With optB88-vdW//r²SCAN+rVV10, we obtain for the reaction [C3H3N2]H* + HfCl4 → [C3H3N2]HfCl3* + HCl at a full inhibitor layer of imidazole (bound by imidazole + OH* → C3H3N2* + H2O; 3.3 per nm²) on amorphous HfO2 film surface with an areal OH density of 6.7/nm² (1.19 nm² surface unit cell) (remark: not checked against measurements; an unconfirmed saddle; one patch of a glass that a learned potential made) a transition-state energy (relative to the separated reactants) of -0.06 eV and an activation barrier (from the adsorbed state) of 2.14 eV.
With transition-state theory on r²SCAN+rVV10, we obtain for the reaction Ru(tmm)(CO)3 → Ru(tmm)(CO)2* + CO (Ru(tmm)(CO)3 = tricarbonyl(trimethylenemethane)ruthenium) at a full inhibitor layer of pyridine (bound by pyridine → C5H4N* + H*; 2.0 per nm²) on amorphous MoO3 surface bearing 4.1 OH groups per square nanometer, a model of the native oxide on Mo metal (in-plane cell area 1.46 nm², pressure of the gas 10 Pa) (remark: not checked against measurements; a structure isn't fully relaxed; its electronic state is in doubt; one patch of a glass that a learned potential made; with estimated vibrations) a log10 of the net rate per site in s⁻¹, ignoring competing reactions (150 °C) of -11.3, a log10 of the net rate per site in s⁻¹, ignoring competing reactions (250 °C) of -9.0 and a log10 of the net rate per site in s⁻¹, ignoring competing reactions (350 °C) of -7.5.
Calculations on the reaction Ru(tmm)(CO)3 → Ru(tmm)(CO)2* + CO* (Ru(tmm)(CO)3 = tricarbonyl(trimethylenemethane)ruthenium) at a full inhibitor layer of diethyl disulfide (bound by Et2S2 → 2 C2H5S*; 2.8 per nm²) on bare (100) face of TiN (in-plane cell area 1.78 nm², pressure of the gas 10 Pa) with transition-state theory on optB88-vdW//r²SCAN+rVV10 (remark: not checked against measurements; its electronic state is in doubt; with estimated vibrations) yield a Arrhenius activation energy of the reaction from the adsorbed state (250 °C) of 2.30 eV, a log10 of the rate constant of the reaction from the adsorbed state in s⁻¹ (250 °C) of -10.8 and a log10 of the forward rate per site in s⁻¹, ignoring the reverse reaction (250 °C) of -19.5.
Calculations on the reaction C9H13O3Si* + H2 → SiPh(OMe)3 + H* at a full inhibitor layer of trimethoxy(phenyl)silane (bound by SiPh(OMe)3 → SiC9H13O3* + ½ H2; 1.3 per nm²) on bare Mo(110) (1.54 nm² cell) with RPBE//r²SCAN+rVV10 (remark: r2SCAN+rVV10 missed its lab check on layers' densities and losses; a barrierless path may exist) yield an activation barrier (from the adsorbed state) of 0.30 eV, a transition-state energy (relative to the separated reactants) of 0.28 eV and a largest barrier from a minimum on the path itself of 1.36 eV.
With r²SCAN+rVV10, we obtain for the reaction [C2H3O2]* + CoCp(CO)2 → [C2H3O2]Co(C5H5)(CO)* + CO (CoCp(CO)2 = dicarbonyl(cyclopentadienyl)cobalt) at a full inhibitor layer of acetic acid (bound by AcOH + OH* → C2H3O2* + H2O; 3.4 per nm²), less one molecule per cell, on amorphous SiO2 with 4.1 OH per nm² (1.45 nm² cell) (remark: an unconfirmed saddle; one patch of a glass that a learned potential made; the slab has a lower form) a reacting Co-O distance at the transition state of 2.04 Å and a reacting Co-C distance at the transition state of 2.42 Å.
With transition-state theory on optB88-vdW//r²SCAN+rVV10, we obtain for the reaction Hf(NMe2)4 → Hf(NMe2)3* + NMe2* (Hf(NMe2)4 = tetrakis(dimethylamido)hafnium) at a full inhibitor layer of phenol (bound by phenol → C6H5O* + ½ H2; 2.7 per nm²) on bare (110) face of tungsten (in-plane cell area 1.48 nm², pressure of the gas 10 Pa) (remark: not checked against measurements; the product can fall back, so it assumes a further step that takes 1 s; with estimated vibrations) a log10 of the net rate per site in s⁻¹, ignoring competing reactions (150 °C) of -13.0, a log10 of the net rate per site in s⁻¹, ignoring competing reactions (250 °C) of -14.3 and a log10 of the net rate per site in s⁻¹, ignoring competing reactions (350 °C) of -15.1.
With transition-state theory on optB88-vdW//r²SCAN+rVV10, we obtain for the reaction Mo(CO)6 → Mo(CO)5* + CO on hydroxylated rutile-type SnO2(110) with 4.7 μ1-OH and 4.7 μ2-OH per nm² (in-plane cell area 1.29 nm², pressure of the gas 10 Pa) (remark: r2SCAN+rVV10 missed its lab check on sticking probabilities; sensitive to the slab's thickness) a Arrhenius activation energy of the reaction from the adsorbed state (250 °C) of 1.14 eV, a log10 of the rate constant of the reaction from the adsorbed state in s⁻¹ (250 °C) of 2.1, a log10 of the reverse rate constant in s⁻¹ (250 °C) of 9.6 and a log10 of the reaction probability per collision (250 °C) of -10.7.
Calculations on tricarbonyl(trimethylenemethane)ruthenium adsorbed on a full inhibitor layer of 1,3-diisopropylimidazol-2-ylidene (bound by IiPr → C9H15N2* + ½ H2; 1.9 per nm²) on bare (0001) face of ruthenium (in-plane cell area 1.57 nm², pressure of the gas 10 Pa) with transition-state theory on optB88-vdW//r²SCAN+rVV10 (remark: not checked against measurements; with estimated vibrations) yield a log10 of the equilibrium fractional coverage by the intact molecule, ignoring reactions (250 °C) of -8.8.
With optB88-vdW//r²SCAN+rVV10, we obtain for the reaction [C5H4N]* + Ru(chd)(CO)3 → [C5H4N]Ru(chd)(CO)2* + CO (Ru(chd)(CO)3 = tricarbonyl(1,3-cyclohexadiene)ruthenium) at a full inhibitor layer of pyridine (bound by pyridine → C5H4N* + ½ H2; 4.7 per nm²), less one molecule per cell, on bare (111) face of copper (1.48 nm² surface unit cell) (remark: not checked against measurements; from a constrained structure, not a true saddle) a transition-state energy (relative to the separated reactants) of 2.43 eV and an activation barrier (from the adsorbed state) of 3.28 eV.
With optB88-vdW//r²SCAN+rVV10, we obtain for H2 adsorbed on Si(100)-(2×1), with one H on each dimer atom, carrying the product of MoOCl4 → MoOCl3* + Cl* (opening one of the surface's Si-Si bonds) (1.18 nm² surface unit cell) (remark: not checked against measurements; the precursor's own reaction is doubtful) a molecular adsorption energy (negative if bound) of -0.08 eV.
With transition-state theory on optB88-vdW//r²SCAN+rVV10, we obtain for the reaction Ru(tmm)(CO)3 → Ru(tmm)(CO)2* + CO* (Ru(tmm)(CO)3 = tricarbonyl(trimethylenemethane)ruthenium) at a full inhibitor layer of ethanol (bound by EtOH → C2H5O* + ½ H2; 5.4 per nm²), less one molecule per cell, on bare Co(0001) (1.47 nm² cell, gas at 10 Pa) (remark: not checked against measurements; from a constrained structure, not a true saddle; the reference layer relaxed to a lower form; the top may be a constrained point on the way into the layer; with estimated vibrations) a log10 of the rate constant of the reaction from the adsorbed state in s⁻¹ (250 °C) of 2.3.
With HSE06-D3(BJ)//r²SCAN+rVV10, we obtain for the reaction C6H12BO3* + H* → C6H13BO3 at a full inhibitor layer of pinacolborane (bound by HBpin + H* → BC6H12O2* + H2; 2.7 per nm²) on amorphous Al2O3 film surface with an areal OH density of 7.2/nm² (1.11 nm² surface unit cell) (remark: r2SCAN+rVV10 missed its lab check on layers' densities and losses; one patch of a glass that a learned potential made; the slab has a lower form) an activation barrier of 0.74 eV, a reaction energy (to the adsorbed products) of 0.61 eV, a reaction energy (to the separated products) of 1.53 eV and a desorption energy of the gaseous product of 0.91 eV.